Relaxed structures from a DFT study of Fe on Zr's site in HfZrO4 (P-1)

They can include metastable forms and reference structures, such as a clean host or a free molecule. Learned potentials proposed many of the starting structures, and made any amorphous part.

A periodic cell (FeHf12O48Zr11, charge -2, atomic moments summing to 3.9 μB), relaxed in r2SCAN with forces of up to 0.23 eV/Å left:
72
Lattice="-6.0065 5.1987 -5.2178 -6.0416 -5.2094 -5.2139 -3.3502 0.0228 10.493" pbc="T T T"
O -8.477 -0.891 -7.012
Fe -10.218 0.212 -6.786
Hf -7.37 -2.371 -6.309
Hf -7.4 2.788 -6.276
O -9.072 1.752 -5.983
O -10.932 -1.285 -5.272
O -6.263 -3.947 -5.124
O -6.252 1.266 -5.086
O -11.46 1.344 -5.002
O -8.098 -1.762 -4.385
O -8.092 3.465 -4.385
Hf -9.847 -2.792 -4.12
Hf -9.804 2.354 -4.139
Zr -12.022 -0.202 -3.693
Zr -6.91 -0.241 -3.674
O -8.631 0.863 -3.381
O -5.303 -1.356 -2.707
O -10.451 -1.35 -2.676
O -5.353 3.798 -2.737
O -5.933 -3.818 -2.544
O -5.82 1.34 -2.465
O -10.934 1.343 -2.429
O -12.776 -0.87 -1.755
O -7.62 -0.892 -1.758
O -2.5 -0.859 -1.79
O -7.64 4.335 -1.763
Zr -14.514 0.226 -1.476
Zr -9.342 0.227 -1.459
Zr -4.239 0.227 -1.498
Hf -6.421 -2.443 -1.071
Hf -6.414 2.869 -1.064
O -8.203 -3.452 -0.78
O -8.153 1.751 -0.764
O -3.049 1.75 -0.8
O -10.042 -1.269 -0.065
O -4.892 -1.263 -0.097
O -5.368 1.282 0.139
O -10.486 1.297 0.171
O -12.363 -1.741 0.85
O -7.233 -1.717 0.834
O -7.219 3.498 0.83
Hf -8.941 -2.801 1.121
Hf -8.919 2.402 1.125
Zr -6.027 -0.226 1.539
Zr -0.855 -0.205 1.549
Zr -11.2 -0.212 1.615
O -7.783 -4.316 1.828
O -12.909 0.876 1.81
O -7.748 0.897 1.835
O -2.652 0.866 1.795
O -4.458 -1.358 2.516
O -9.526 -1.345 2.539
O -9.562 3.87 2.521
O -10.092 -3.825 2.764
O -10.052 1.38 2.784
O -4.946 1.378 2.752
O -6.746 -0.862 3.473
Zr -3.349 0.24 3.711
Zr -8.486 0.236 3.753
Hf -5.578 -2.385 4.174
Hf -5.567 2.84 4.171
O -7.303 -3.448 4.451
O -7.284 1.752 4.453
O -4.012 -1.261 5.129
O -9.136 -1.26 5.17
O -9.118 3.936 5.15
O -4.48 1.293 5.366
O -6.328 -1.732 6.077
Hf -8.063 -2.83 6.385
Hf -8.051 2.411 6.367
Zr -5.14 -0.208 6.776
O -6.868 0.895 7.063

A periodic cell (FeHf12O48Zr11, atomic moments summing to 3.9 μB), relaxed in r2SCAN with forces of up to 0.21 eV/Å left:
72
Lattice="-6.0065 5.1987 -5.2178 -6.0416 -5.2094 -5.2139 -3.3502 0.0228 10.493" pbc="T T T"
O -8.639 -0.81 -7.005
Fe -10.103 0.222 -6.992
Hf -7.37 -2.409 -6.271
Hf -7.389 2.778 -6.313
O -9.178 1.649 -6.078
O -10.929 -1.254 -5.278
O -6.292 -3.905 -5.062
O -6.264 1.275 -5.102
O -11.51 1.392 -4.924
O -8.115 -1.729 -4.418
O -8.126 3.432 -4.445
Hf -9.854 -2.773 -4.115
Hf -9.862 2.347 -4.112
Zr -12.026 -0.195 -3.68
Zr -6.918 -0.225 -3.677
O -8.639 0.877 -3.404
O -10.456 -1.352 -2.672
O -5.346 -1.391 -2.709
O -5.261 3.869 -2.708
O -5.813 1.381 -2.481
O -5.651 -3.94 -2.384
O -10.927 1.35 -2.415
O -7.623 -0.895 -1.769
O -2.536 -0.901 -1.798
O -7.638 4.302 -1.813
O -12.777 -0.872 -1.738
Zr -14.5 0.221 -1.46
Zr -9.322 0.234 -1.473
Zr -4.247 0.229 -1.503
Hf -6.43 -2.43 -1.022
Hf -6.402 2.876 -1.048
O -8.181 -3.475 -0.759
O -8.138 1.748 -0.756
O -3.05 1.759 -0.81
O -10.022 -1.267 -0.071
O -4.906 -1.256 -0.093
O -5.359 1.295 0.141
O -10.478 1.294 0.161
O -7.263 -1.695 0.835
O -7.218 3.51 0.826
O -12.333 -1.744 0.87
Hf -8.944 -2.818 1.136
Hf -8.907 2.413 1.116
Zr -0.902 -0.257 1.528
Zr -11.12 -0.206 1.523
Zr -6.034 -0.209 1.544
O -12.862 0.862 1.741
O -2.593 0.91 1.812
O -7.802 -4.325 1.85
O -7.764 0.902 1.852
O -4.46 -1.357 2.51
O -9.651 -1.359 2.579
O -9.578 3.839 2.551
O -10.1 -3.849 2.806
O -10.088 1.346 2.78
O -4.925 1.368 2.755
O -6.76 -0.866 3.468
Zr -3.34 0.24 3.717
Zr -8.479 0.249 3.765
Hf -5.576 -2.373 4.166
Hf -5.556 2.834 4.168
O -7.314 -3.437 4.456
O -7.282 1.759 4.467
O -4.012 -1.259 5.133
O -9.136 -1.261 5.17
O -9.15 3.935 5.16
O -4.469 1.297 5.377
O -6.325 -1.732 6.073
Hf -8.043 -2.783 6.367
Hf -8.027 2.411 6.365
Zr -5.133 -0.207 6.786
O -6.873 0.881 7.062

A periodic cell (FeHf12O48Zr11, charge +2), relaxed in r2SCAN with forces of up to 0.20 eV/Å left:
72
Lattice="-6.0065 5.1987 -5.2178 -6.0416 -5.2094 -5.2139 -3.3502 0.0228 10.493" pbc="T T T"
O -8.683 -0.971 -7.104
Fe -10.132 0.059 -7.001
Hf -7.343 -2.44 -6.282
O -9.59 1.281 -6.051
O -10.891 -1.06 -5.48
O -6.279 -3.899 -5.074
O -6.246 1.295 -5.104
O -11.52 1.52 -4.836
O -8.125 -1.679 -4.48
O -8.131 3.414 -4.533
Hf -9.805 -2.793 -4.13
Hf -9.877 2.447 -4.001
Zr -12.015 -0.165 -3.697
Zr -6.921 -0.203 -3.692
O -8.638 0.925 -3.43
O -10.456 -1.335 -2.757
O -5.344 -1.385 -2.705
O -5.217 3.903 -2.745
O -5.776 1.39 -2.494
O -5.755 -3.964 -2.404
O -10.907 1.375 -2.376
O -7.658 4.269 -1.874
O -2.529 -0.99 -1.826
O -12.753 -0.875 -1.778
O -7.636 -0.895 -1.816
Zr -9.315 0.24 -1.48
Zr -4.224 0.217 -1.502
Zr -14.44 0.258 -1.458
Hf -6.439 -2.403 -1.051
Hf -6.386 2.889 -1.092
O -3 1.694 -0.793
O -8.113 1.755 -0.773
O -8.151 -3.491 -0.744
O -10.015 -1.268 -0.103
O -4.882 -1.229 -0.083
O -5.34 1.361 0.134
O -10.438 1.3 0.19
O -12.324 -1.72 0.838
O -7.27 -1.639 0.795
O -7.153 3.534 0.782
Hf -8.933 -2.807 1.117
Hf -8.856 2.432 1.08
Zr -11.083 -0.213 1.517
Zr -6.042 -0.168 1.538
Zr -0.902 -0.22 1.524
O -2.58 0.944 1.822
O -7.737 -4.257 1.882
O -12.927 0.769 1.879
O -7.773 0.927 1.875
O -4.462 -1.314 2.542
O -9.634 -1.347 2.566
O -9.5 3.845 2.554
O -10.061 -3.866 2.791
O -10.161 1.334 2.841
O -4.905 1.369 2.753
O -6.768 -0.885 3.46
Zr -3.332 0.255 3.735
Zr -8.476 0.232 3.778
Hf -5.543 2.836 4.14
Hf -5.577 -2.368 4.213
Hf -10.543 2.903 4.171
O -7.268 1.753 4.466
O -7.254 -3.49 4.552
O -9.118 -1.27 5.177
O -4 -1.252 5.151
O -9.097 3.965 5.161
O -4.454 1.302 5.376
O -6.315 -1.768 6.118
Hf -8.066 -2.796 6.406
Hf -7.976 2.389 6.357
Zr -5.107 -0.214 6.787
O -6.832 0.875 7.067

A periodic cell (FeHf12O48Zr11, charge +2, atomic moments summing to 3.7 μB), relaxed in r2SCAN with forces of up to 0.14 eV/Å left:
72
Lattice="-6.0065 5.1987 -5.2178 -6.0416 -5.2094 -5.2139 -3.3502 0.0228 10.493" pbc="T T T"
O -8.652 -0.888 -7.031
Fe -10.137 0.111 -6.978
Hf -7.347 -2.43 -6.274
Hf -7.352 2.775 -6.331
O -9.265 1.474 -6.08
O -10.898 -1.023 -5.454
O -6.262 1.269 -5.115
O -6.289 -3.91 -5.049
O -11.565 1.501 -4.848
O -8.152 3.422 -4.49
O -8.121 -1.7 -4.44
Hf -9.809 -2.794 -4.102
Hf -9.887 2.381 -4.068
Zr -6.92 -0.208 -3.687
Zr -12.034 -0.148 -3.68
O -8.639 0.91 -3.405
O -5.363 -1.381 -2.705
O -10.473 -1.347 -2.735
O -5.213 3.906 -2.727
O -5.804 1.404 -2.498
O -5.688 -3.964 -2.354
O -10.928 1.351 -2.39
O -7.651 4.275 -1.854
O -2.563 -0.956 -1.805
O -12.785 -0.888 -1.763
O -7.644 -0.895 -1.787
Zr -9.325 0.238 -1.472
Zr -4.248 0.236 -1.507
Zr -14.493 0.214 -1.445
Hf -6.39 2.89 -1.075
Hf -6.44 -2.413 -1.029
O -8.176 -3.488 -0.755
O -3.029 1.74 -0.795
O -8.122 1.756 -0.764
O -10.027 -1.272 -0.091
O -4.911 -1.218 -0.088
O -5.345 1.371 0.139
O -10.456 1.293 0.182
O -12.348 -1.711 0.836
O -7.29 -1.653 0.814
O -7.163 3.525 0.798
Hf -8.954 -2.822 1.128
Hf -8.885 2.423 1.113
Zr -0.91 -0.254 1.512
Zr -11.099 -0.216 1.518
Zr -6.022 -0.185 1.546
O -2.584 0.928 1.817
O -7.791 -4.291 1.883
O -12.901 0.826 1.892
O -7.746 0.919 1.859
O -4.46 -1.348 2.528
O -9.652 -1.36 2.567
O -9.566 3.829 2.563
O -10.093 -3.865 2.814
O -10.097 1.327 2.783
O -4.911 1.356 2.757
O -6.776 -0.905 3.454
Zr -3.349 0.232 3.735
Zr -8.48 0.229 3.766
Hf -5.552 2.833 4.146
Hf -5.581 -2.382 4.196
O -7.271 -3.51 4.549
O -7.266 1.734 4.467
O -4.009 -1.264 5.149
O -9.123 -1.283 5.174
O -9.165 3.915 5.157
O -4.47 1.293 5.381
O -6.331 -1.748 6.098
Hf -8.006 2.401 6.343
Hf -8.062 -2.782 6.402
Zr -5.126 -0.212 6.794
O -6.853 0.891 7.069

A periodic cell (FeHf12O48Zr11, charge +4), relaxed in r2SCAN with forces of up to 0.48 eV/Å left:
72
Lattice="-6.0065 5.1987 -5.2178 -6.0416 -5.2094 -5.2139 -3.3502 0.0228 10.493" pbc="T T T"
O -8.783 -0.874 -6.963
Fe -10.318 -0.121 -7.032
Hf -7.312 -2.456 -6.267
O -10.104 1.319 -5.879
O -10.972 -1.105 -5.496
O -6.279 -3.877 -5.085
O -6.253 1.303 -5.134
O -11.297 1.414 -5.014
O -8.162 -1.654 -4.499
O -8.105 3.415 -4.548
Hf -9.82 -2.813 -4.13
Hf -9.792 2.521 -3.938
Zr -12.032 -0.241 -3.658
Zr -6.923 -0.182 -3.704
O -8.612 0.96 -3.404
O -10.452 -1.344 -2.755
O -5.358 -1.389 -2.696
O -5.25 3.88 -2.737
O -5.784 1.378 -2.509
O -5.824 -4.026 -2.425
O -10.929 1.393 -2.425
O -7.664 4.238 -1.896
O -2.511 -0.98 -1.814
O -12.749 -0.904 -1.779
O -7.672 -0.915 -1.842
Zr -9.361 0.229 -1.496
Zr -4.213 0.201 -1.501
Zr -14.425 0.265 -1.46
Hf -6.466 -2.351 -1.086
Hf -6.461 2.805 -1.082
O -8.148 1.716 -0.75
O -3.012 1.735 -0.821
O -8.115 -3.511 -0.731
O -10.02 -1.269 -0.085
O -4.877 -1.25 -0.061
O -5.341 1.338 0.131
O -10.466 1.288 0.173
O -7.232 -1.673 0.78
O -7.168 3.491 0.803
O -12.351 -1.693 0.894
Hf -8.923 -2.793 1.124
Hf -8.895 2.407 1.113
Zr -11.12 -0.163 1.521
Zr -6.038 -0.171 1.545
Zr -0.926 -0.197 1.496
O -2.594 0.937 1.803
O -7.657 -4.224 1.882
O -7.766 0.908 1.875
O -12.914 0.85 2.022
O -9.707 -1.32 2.581
O -4.445 -1.285 2.573
O -9.475 3.875 2.556
O -10.015 -3.851 2.785
O -10.123 1.374 2.798
O -4.898 1.369 2.767
O -6.796 -0.928 3.437
Zr -8.477 0.215 3.766
Zr -3.326 0.248 3.758
Hf -5.576 -2.365 4.217
Hf -5.521 2.815 4.164
Hf -10.494 2.928 4.151
O -7.242 1.727 4.488
O -7.222 -3.529 4.602
O -9.122 -1.268 5.185
O -3.997 -1.259 5.161
O -9.075 3.984 5.168
O -4.434 1.31 5.386
O -6.319 -1.739 6.109
Hf -7.966 2.352 6.336
Hf -8.041 -2.788 6.419
Zr -5.098 -0.207 6.789
O -6.825 0.871 7.078

A periodic cell (FeHf12O48Zr11, charge +4, atomic moments summing to 3.7 μB), relaxed in r2SCAN with forces of up to 0.29 eV/Å left:
72
Lattice="-6.0065 5.1987 -5.2178 -6.0416 -5.2094 -5.2139 -3.3502 0.0228 10.493" pbc="T T T"
O -8.68 -0.889 -7.031
Fe -10.196 0.075 -6.985
Hf -7.34 -2.432 -6.268
Hf -7.305 2.798 -6.335
O -9.352 1.436 -6.06
O -10.937 -0.914 -5.491
O -6.266 1.276 -5.128
O -6.279 -3.908 -5.044
O -11.58 1.513 -4.862
O -8.148 3.438 -4.498
O -8.126 -1.685 -4.439
Hf -9.776 -2.823 -4.082
Hf -9.854 2.427 -4.037
Zr -6.914 -0.19 -3.704
Zr -12.059 -0.198 -3.646
O -8.639 0.929 -3.409
O -10.474 -1.354 -2.743
O -5.374 -1.374 -2.71
O -5.209 3.898 -2.726
O -5.8 1.397 -2.502
O -10.951 1.362 -2.424
O -5.714 -3.971 -2.34
O -7.651 4.255 -1.851
O -2.569 -0.982 -1.813
O -7.668 -0.877 -1.788
O -12.787 -0.905 -1.749
Zr -9.366 0.229 -1.487
Zr -4.239 0.233 -1.505
Zr -14.492 0.216 -1.433
Hf -6.463 -2.372 -1.078
Hf -6.39 2.867 -1.074
O -8.167 -3.485 -0.758
O -8.122 1.744 -0.779
O -3.012 1.725 -0.782
O -10.018 -1.277 -0.086
O -4.911 -1.221 -0.089
O -5.328 1.392 0.141
O -10.459 1.295 0.165
O -12.35 -1.707 0.843
O -7.236 -1.707 0.828
O -7.159 3.498 0.803
Hf -8.968 -2.818 1.139
Hf -8.901 2.42 1.12
Zr -11.102 -0.199 1.516
Zr -6.003 -0.166 1.55
Zr -0.895 -0.242 1.513
O -7.752 0.896 1.83
O -2.563 0.927 1.841
O -7.77 -4.29 1.879
O -12.913 0.831 1.905
O -4.447 -1.334 2.54
O -9.664 -1.351 2.566
O -9.552 3.836 2.57
O -10.074 -3.866 2.814
O -10.103 1.334 2.778
O -4.898 1.343 2.762
O -6.776 -0.907 3.444
Zr -8.484 0.214 3.757
Zr -3.348 0.22 3.754
Hf -5.581 -2.378 4.197
Hf -5.541 2.812 4.155
O -7.261 -3.516 4.549
O -7.258 1.72 4.46
O -9.125 -1.276 5.171
O -4.001 -1.272 5.16
O -9.152 3.921 5.167
O -4.461 1.292 5.385
O -6.336 -1.734 6.095
Hf -8.002 2.391 6.331
Hf -8.06 -2.768 6.394
Zr -5.114 -0.209 6.794
O -6.834 0.903 7.077

A periodic cell (FeHf12O48Zr11, charge -4), relaxed in r2SCAN with forces of up to 0.21 eV/Å left:
72
Lattice="-6.0065 5.1987 -5.2178 -6.0416 -5.2094 -5.2139 -3.3502 0.0228 10.493" pbc="T T T"
O -8.486 -0.771 -6.817
Hf -7.369 -2.363 -6.3
Hf -7.367 2.83 -6.28
O -9.032 1.806 -6.103
Fe -9.989 0.194 -5.759
O -10.96 -1.429 -5.285
O -6.271 -3.959 -5.206
O -11.534 1.314 -5.147
O -6.239 1.272 -5.087
O -8.078 3.472 -4.424
O -8.041 -1.846 -4.313
Hf -9.773 2.23 -4.233
Hf -9.833 -2.813 -4.108
Zr -11.915 -0.205 -3.739
Zr -6.931 -0.231 -3.656
O -8.473 0.992 -3.217
O -5.466 3.719 -2.792
O -6.085 -3.717 -2.688
O -5.271 -1.34 -2.71
O -10.378 -1.376 -2.639
O -10.921 1.312 -2.424
O -5.785 1.295 -2.441
O -2.467 -0.821 -1.798
O -7.655 4.334 -1.761
O -12.725 -0.854 -1.747
O -7.614 -0.885 -1.736
Zr -14.475 0.243 -1.522
Zr -4.237 0.204 -1.48
Zr -9.348 0.223 -1.433
Hf -6.432 -2.461 -1.131
Hf -6.438 2.849 -1.088
O -8.25 -3.437 -0.814
O -3.048 1.766 -0.82
O -8.143 1.726 -0.709
O -4.89 -1.3 -0.111
O -10.045 -1.267 -0.029
O -5.359 1.224 0.147
O -10.492 1.299 0.189
O -7.236 -1.734 0.84
O -7.215 3.486 0.836
O -12.34 -1.774 0.916
Hf -8.95 -2.8 1.114
Hf -8.893 2.392 1.131
Zr -6.008 -0.269 1.532
Zr -0.835 -0.207 1.536
O -12.939 0.892 1.647
Zr -11.316 -0.154 1.718
O -7.767 -4.311 1.795
O -2.706 0.788 1.761
O -7.742 0.867 1.844
O -4.48 -1.396 2.523
O -9.55 3.88 2.512
O -9.572 -1.352 2.574
O -10.094 -3.817 2.731
O -10.025 1.392 2.788
O -4.96 1.379 2.758
O -6.741 -0.852 3.483
Zr -3.358 0.221 3.696
Zr -8.479 0.233 3.756
Hf -5.565 -2.397 4.167
Hf -5.547 2.851 4.19
O -7.329 -3.39 4.374
O -7.279 1.766 4.444
O -4.003 -1.269 5.129
O -9.066 3.952 5.123
O -9.134 -1.251 5.168
O -4.492 1.28 5.356
O -6.331 -1.721 6.064
Hf -8.101 -2.828 6.359
Hf -8.052 2.4 6.373
Zr -5.143 -0.212 6.761
O -6.868 0.879 7.056

A periodic cell (FeHf12O48Zr11, charge -4, atomic moments summing to 2.2 μB), relaxed in r2SCAN with forces of up to 0.21 eV/Å left:
72
Lattice="-6.0065 5.1987 -5.2178 -6.0416 -5.2094 -5.2139 -3.3502 0.0228 10.493" pbc="T T T"
O -8.439 -0.925 -7.007
Fe -11.228 0.023 -6.532
Hf -7.357 -2.377 -6.299
Hf -7.409 2.804 -6.274
O -9.073 1.842 -6.004
O -10.839 -1.394 -5.177
O -6.231 -3.95 -5.147
O -6.263 1.26 -5.097
O -11.467 1.451 -4.958
O -8.061 3.48 -4.394
O -8.055 -1.796 -4.346
Hf -9.748 2.359 -4.178
Hf -9.822 -2.811 -4.089
Zr -12.005 -0.201 -3.744
Zr -6.905 -0.238 -3.665
Zr -6.803 4.992 -3.631
O -8.63 0.848 -3.386
O -5.277 -1.339 -2.705
O -5.333 3.697 -2.742
O -6.02 -3.721 -2.572
O -10.42 -1.359 -2.632
O -5.822 1.295 -2.465
O -10.925 1.334 -2.423
O -12.774 -0.87 -1.761
O -2.484 -0.831 -1.808
O -7.747 4.241 -1.816
O -7.616 -0.866 -1.745
Zr -14.502 0.228 -1.485
Zr -4.232 0.239 -1.495
Zr -9.37 0.228 -1.439
Hf -6.424 -2.391 -1.053
Hf -6.403 2.881 -1.018
O -8.195 -3.443 -0.783
O -8.172 1.737 -0.762
O -3.028 1.731 -0.785
O -4.887 -1.228 -0.095
O -10.05 -1.264 -0.038
O -5.359 1.262 0.146
O -10.502 1.304 0.167
O -12.362 -1.773 0.849
O -7.248 -1.689 0.838
O -7.231 3.453 0.859
Hf -8.945 -2.794 1.123
Hf -8.931 2.39 1.117
Zr -6.017 -0.218 1.541
Zr -11.309 -0.2 1.684
O -12.938 0.888 1.66
O -7.802 -4.333 1.801
O -2.649 0.83 1.8
O -7.757 0.885 1.831
O -4.478 -1.368 2.504
O -9.56 3.876 2.511
O -9.475 -1.359 2.557
O -10.103 -3.825 2.753
O -10.055 1.378 2.781
O -4.955 1.379 2.751
O -6.727 -0.833 3.48
Zr -8.492 0.228 3.737
Zr -3.333 0.223 3.696
Hf -5.57 -2.389 4.158
Hf -5.562 2.851 4.175
O -7.326 -3.387 4.368
O -7.283 1.744 4.431
O -4.016 -1.261 5.132
O -9.076 3.933 5.139
O -9.131 -1.243 5.177
O -4.48 1.296 5.362
O -6.331 -1.714 6.06
Hf -8.059 2.39 6.347
Hf -8.061 -2.818 6.361
Zr -5.132 -0.204 6.764
O -6.861 0.894 7.054

A periodic cell (FeHf12O48Zr11, charge -4, atomic moments summing to 3.8 μB), relaxed in r2SCAN with forces of up to 0.20 eV/Å left:
72
Lattice="-6.0065 5.1987 -5.2178 -6.0416 -5.2094 -5.2139 -3.3502 0.0228 10.493" pbc="T T T"
O -8.413 -0.865 -6.971
Fe -10.255 0.212 -6.835
Hf -7.352 -2.382 -6.309
Hf -7.397 2.804 -6.273
O -9.083 1.811 -6.023
O -10.948 -1.328 -5.227
O -6.268 -3.952 -5.137
O -6.259 1.259 -5.095
O -11.484 1.357 -4.983
O -8.083 -1.789 -4.361
O -8.071 3.449 -4.37
Hf -9.799 2.337 -4.163
Hf -9.856 -2.789 -4.124
Zr -12.013 -0.207 -3.693
Zr -6.906 -0.245 -3.676
O -8.636 0.843 -3.397
O -10.429 -1.339 -2.663
O -5.291 -1.346 -2.705
O -5.344 3.766 -2.727
O -5.98 -3.771 -2.566
O -5.828 1.333 -2.473
O -10.936 1.318 -2.421
O -2.475 -0.817 -1.772
O -7.601 -0.862 -1.744
O -12.751 -0.841 -1.727
O -7.609 4.366 -1.743
Zr -14.508 0.227 -1.469
Zr -4.248 0.225 -1.495
Zr -9.344 0.223 -1.449
Hf -6.434 -2.444 -1.052
Hf -6.414 2.876 -1.061
O -8.208 -3.427 -0.784
O -8.166 1.771 -0.781
O -3.061 1.781 -0.83
O -4.877 -1.264 -0.091
O -10.047 -1.261 -0.05
O -5.37 1.268 0.111
O -10.489 1.297 0.158
O -7.241 -1.719 0.846
O -12.353 -1.777 0.882
O -7.219 3.477 0.857
Hf -8.926 -2.802 1.112
Hf -8.927 2.4 1.128
Zr -11.219 -0.207 1.644
Zr -5.987 -0.225 1.572
Zr -0.84 -0.207 1.578
O -12.937 0.843 1.713
O -7.797 -4.352 1.815
O -2.692 0.827 1.764
O -7.788 0.866 1.821
O -4.406 -1.422 2.541
O -9.549 3.872 2.534
O -9.478 -1.369 2.557
O -5.021 1.427 2.706
O -10.094 -3.832 2.76
O -10.083 1.399 2.774
O -6.692 -0.81 3.512
Zr -8.495 0.232 3.73
Zr -3.395 0.243 3.676
Hf -5.564 -2.389 4.176
Hf -5.56 2.838 4.181
O -7.331 -3.389 4.394
O -7.294 1.774 4.438
O -9.121 -1.266 5.186
O -4.005 -1.265 5.157
O -9.101 3.938 5.157
O -4.498 1.294 5.362
O -6.313 -1.761 6.1
Hf -8.068 -2.824 6.381
Hf -8.051 2.401 6.361
Zr -5.132 -0.205 6.771
O -6.888 0.861 7.04

A periodic cell (FeHf12O48Zr11, charge -3, atomic moments summing to 3 μB), relaxed in r2SCAN with forces of up to 0.17 eV/Å left:
72
Lattice="-6.0065 5.1987 -5.2178 -6.0416 -5.2094 -5.2139 -3.3502 0.0228 10.493" pbc="T T T"
Fe -9.923 0.569 -7.189
O -8.49 -0.854 -7
Hf -7.382 -2.363 -6.31
Hf -7.377 2.813 -6.27
O -9.076 1.813 -5.965
O -10.987 -1.358 -5.18
O -6.319 -3.93 -5.142
O -6.258 1.261 -5.077
O -11.49 1.384 -4.924
O -8.099 -1.764 -4.375
O -8.081 3.47 -4.364
Hf -9.854 -2.778 -4.118
Hf -9.806 2.346 -4.116
Zr -12.019 -0.208 -3.69
Zr -6.907 -0.25 -3.653
O -8.627 0.858 -3.365
O -5.307 -1.365 -2.682
O -5.39 3.744 -2.739
O -10.436 -1.347 -2.646
O -5.886 -3.834 -2.522
O -10.919 1.338 -2.4
O -5.82 1.309 -2.445
O -2.482 -0.834 -1.766
O -7.614 -0.901 -1.736
O -12.741 -0.83 -1.701
O -7.633 4.338 -1.745
Zr -4.247 0.205 -1.485
Zr -9.34 0.213 -1.43
Zr -14.482 0.255 -1.433
Hf -6.408 -2.462 -1.044
Hf -6.4 2.871 -1.043
O -8.196 -3.45 -0.768
O -8.148 1.744 -0.751
O -3.076 1.775 -0.827
O -10.026 -1.276 -0.059
O -4.889 -1.27 -0.076
O -5.369 1.247 0.15
O -10.492 1.304 0.177
O -12.282 -1.886 0.923
O -7.236 -1.716 0.872
O -7.26 3.507 0.855
Hf -8.949 -2.798 1.148
Hf -8.928 2.398 1.133
O -13.147 0.592 1.229
Zr -11.298 -0.177 1.629
Zr -6.028 -0.222 1.552
Zr -0.827 -0.211 1.559
O -7.816 -4.356 1.824
O -7.753 0.887 1.84
O -2.638 0.859 1.806
O -4.454 -1.366 2.529
O -9.562 3.867 2.548
O -9.517 -1.355 2.567
O -10.117 -3.831 2.763
O -10.045 1.381 2.794
O -4.935 1.387 2.758
O -6.693 -0.778 3.524
Zr -3.332 0.244 3.719
Zr -8.493 0.231 3.759
Hf -5.577 -2.383 4.175
Hf -5.557 2.833 4.197
O -7.389 -3.277 4.288
O -7.313 1.792 4.432
O -4.008 -1.254 5.144
O -9.139 -1.255 5.196
O -9.118 3.933 5.155
O -4.47 1.278 5.364
O -6.286 -1.808 6.121
Hf -8.056 -2.834 6.355
Hf -8.043 2.396 6.38
Zr -5.13 -0.211 6.789
O -6.905 0.817 7.035

A periodic cell (FeHf12O48Zr11, charge -1, atomic moments summing to 4.8 μB), relaxed in r2SCAN with forces of up to 0.13 eV/Å left:
72
Lattice="-6.0065 5.1987 -5.2178 -6.0416 -5.2094 -5.2139 -3.3502 0.0228 10.493" pbc="T T T"
O -8.539 -0.879 -7
Fe -10.138 0.231 -6.75
Hf -7.373 -2.382 -6.3
Hf -7.376 2.796 -6.296
O -9.096 1.71 -6.009
O -10.913 -1.245 -5.324
O -6.27 -3.932 -5.1
O -6.259 1.27 -5.092
O -11.437 1.334 -5.019
O -8.105 -1.751 -4.397
O -8.106 3.459 -4.414
Hf -9.843 -2.794 -4.121
Hf -9.824 2.367 -4.119
Zr -12.027 -0.201 -3.695
Zr -6.916 -0.234 -3.68
O -8.636 0.874 -3.391
O -5.322 -1.368 -2.71
O -10.462 -1.349 -2.694
O -5.347 3.81 -2.738
O -5.84 -3.868 -2.482
O -5.819 1.343 -2.471
O -10.94 1.353 -2.437
O -12.78 -0.874 -1.76
O -7.63 -0.893 -1.765
O -2.516 -0.883 -1.798
O -7.65 4.321 -1.78
Zr -14.506 0.229 -1.47
Zr -9.343 0.231 -1.47
Zr -4.242 0.225 -1.503
Hf -6.434 -2.435 -1.066
Hf -6.416 2.867 -1.077
O -8.197 -3.46 -0.772
O -8.155 1.749 -0.765
O -3.042 1.741 -0.797
O -10.039 -1.269 -0.075
O -4.899 -1.266 -0.098
O -5.364 1.293 0.137
O -10.487 1.294 0.17
O -7.236 -1.721 0.833
O -7.202 3.495 0.823
O -12.361 -1.729 0.85
Hf -8.946 -2.805 1.124
Hf -8.913 2.403 1.12
Zr -6.031 -0.22 1.538
Zr -0.869 -0.218 1.546
Zr -11.18 -0.208 1.585
O -7.779 -4.31 1.837
O -7.753 0.896 1.837
O -2.631 0.89 1.807
O -12.885 0.889 1.866
O -4.458 -1.353 2.515
O -9.58 -1.345 2.546
O -9.565 3.86 2.532
O -10.089 -3.831 2.778
O -10.059 1.369 2.784
O -4.941 1.374 2.751
O -6.756 -0.871 3.466
Zr -3.351 0.242 3.717
Zr -8.483 0.239 3.758
Hf -5.581 -2.38 4.177
Hf -5.568 2.839 4.166
O -7.294 -3.465 4.478
O -7.285 1.752 4.458
O -4.014 -1.262 5.134
O -9.132 3.936 5.146
O -9.141 -1.263 5.166
O -4.479 1.296 5.37
O -6.333 -1.728 6.074
Hf -8.057 -2.825 6.391
Hf -8.046 2.412 6.367
Zr -5.141 -0.208 6.778
O -6.866 0.898 7.067
